Calculated properties

## reaction Rh(EtCp)* + O* → Rh* + cyclo[C(CH2CH3)CH(O)CHCHCH]* on Rh(100)
harmonic transition-state theory on r²SCAN+rVV10//rev-vdW-DF2 results
remark: the same calculation in rev-vdW-DF2 missed its lab check on barriers; the saddle is only one stage's, and another may be higher; DFT didn't follow the whole path
log₁₀(k_1/s⁻¹), forward step, per site with θ = 1 for each adsorbed reactant, T = 200 °C: -8.5
log₁₀(k_1/s⁻¹), forward step, per site with θ = 1 for each adsorbed reactant, T = 300 °C: -4.9
log₁₀(k_1/s⁻¹), forward step, per site with θ = 1 for each adsorbed reactant, T = 400 °C: -2.4
log10 of the reverse reaction rate per site in s⁻¹ at unit coverages and 300 °C: 0.8

## the reaction Ir(MeCp)(cod)* → Ir(cyclo[C(CH2)CHCHCHCH])(cod)* + H* on Ir(211) precovered with 7.7 NH per nm², 1.82 nm² cell, cod: 1,5-cyclooctadiene
harmonic transition-state theory on rev-vdW-DF2 results
remark: this method missed its lab check on clean surfaces' barriers; may be too fast, as any rise to the separated fragments isn't counted
log10 k_fwd (s⁻¹) at 200 °C: -1.1
log10 k_fwd (s⁻¹) at 300 °C: 1.3
log10 k_fwd (s⁻¹) at 400 °C: 3.0
log10 of the reactive sticking probability at 300 °C, assuming no blocking by the layer: -8.1

## Al(CH3CH(CH2)CH3)2* + ZrCl4* → Al(CH3CH(CH2)CH3)2Cl* + ZrCl3* on Al-terminated D0_23 ZrAl3(110)
harmonic transition-state theory on RPBE//rev-vdW-DF2 results
remark: further bonds break past the saddle
log₁₀(k_1/s⁻¹), forward step, per site with θ = 1 for each adsorbed reactant, T = 200 °C: 0.9
log₁₀(k_1/s⁻¹), forward step, per site with θ = 1 for each adsorbed reactant, T = 300 °C: 2.9
log₁₀(k_1/s⁻¹), forward step, per site with θ = 1 for each adsorbed reactant, T = 400 °C: 4.4
log10 of the reverse reaction rate per site in s⁻¹ at unit coverages and 300 °C: 7.9

## reaction Ru(cymene)(chd)* → Ru(cymene)* + chd* on Ru(0001) precovered with 5.7 NH per nm², 1.59 nm² cell, chd: 1,3-cyclohexadiene, cymene: p-cymene
harmonic transition-state theory on r²SCAN+rVV10//rev-vdW-DF2 results
remark: the same calculation in rev-vdW-DF2 missed its lab check on clean surfaces' barriers; the barrier may be too high, as the path starts above the reactants' lowest state; may be too fast, as any rise to the separated fragments isn't counted
log10 k_fwd (s⁻¹) at 200 °C: -12.1
log10 k_fwd (s⁻¹) at 300 °C: -7.8
log10 k_fwd (s⁻¹) at 400 °C: -4.8
log10 of the reactive sticking probability at 300 °C, assuming no blocking by the layer: -14.0

## the reaction Cu(cod)* → Cu* + cod* on Al/Cu-terminated θ-CuAl2(101), cod: 1,5-cyclooctadiene
harmonic transition-state theory on r²SCAN+rVV10//rev-vdW-DF2 results
remark: the same calculation in rev-vdW-DF2 missed its lab check on barriers; the saddle has no imaginary mode on a rigid slab; an earlier saddle may be higher
log10 k_fwd (s⁻¹) at 200 °C: 10.9
log10 k_fwd (s⁻¹) at 300 °C: 11.2
log10 k_fwd (s⁻¹) at 400 °C: 11.4
log10 of the reverse reaction rate per site in s⁻¹ at unit coverages and 300 °C: 11.9

## reaction Mo(PhMe)2* → Mo(cyclo[C(CH2)CHCHCHCHCH])(PhMe)* + H* on Mo(110) precovered with 9.1 O per nm², 1.75 nm² cell
harmonic transition-state theory on RPBE//rev-vdW-DF2 results
remark: includes a transfer of charge that depends on the cell, and is probably overstated; the barrier may be too high, as the path starts above the reactants' lowest state; the layer rearranges into a higher form than its reference, and a lower one may exist
log10 k_fwd (s⁻¹) at 200 °C: -11.7
log10 k_fwd (s⁻¹) at 300 °C: -7.5
log10 k_fwd (s⁻¹) at 400 °C: -4.5

## reaction Si3H8* → SiH3SiH2SiH2* + H* on Si-terminated tetragonal MoSi2(112) precovered with 1.8 C6H6 per nm², 1.65 nm² cell
harmonic transition-state theory on r²SCAN+rVV10//rev-vdW-DF2 results
remark: the same calculation in rev-vdW-DF2 missed its lab check on clean surfaces' barriers
log10 k_fwd (s⁻¹) at 200 °C: 4.3
log10 k_fwd (s⁻¹) at 300 °C: 5.6
log10 k_fwd (s⁻¹) at 400 °C: 6.5